- BaIn2Te4 [Cccm]: r²SCANh calculated widest gap near the Fermi level 1.801 eV, calculated gap between filled and empty levels 1.801 eV